Computed values

* VMo$_{2}$WTe$_{8}$ [P3m1], neutral Mo-site vacancy (site 1 of 2), supercell size: 36 atoms: PBEsol+DMFT highest long-lived on-site d-electron moment in the paramagnetic (PM) phase 0.784 μB, largest equal-time local magnetic moment of any d shell 2.013 μB
* Sc$_{6}$YN$_{7}$ [Immm]: DFT-HSE06 theoretical largest energy gap near the Fermi level 0.903 eV, theoretical energy gap between occupied and unoccupied states 0.903 eV